{"formula": "normal-density amorphous SiO2 generated by bond switching", "case": "one NH3 molecule, at one supercell's bottleneck, ringed by 7 Si and 7 O atoms and centred 1.94 Å from the nearest atom of the empty host, with a closest H–O contact of 1.79 Å", "xc": "transition-state theory on r2SCAN+rVV10", "remark": "not checked against measurements; the glass is a bond-switching model; may hold only below about 10^1 Pa; uncertain by an order of magnitude or more; a real film may be far more permeable", "log10 of that cell's dilute-gas permeability in mol/(m s Pa) at 25 °C": -23.0}